PBEsol+SOC run on WRu3 (P63/mmc) finished: electrical resistivity along the a axis at room temperature = 34 μΩ-cm, resistivity ρ_c at room temperature = 17 μΩ-cm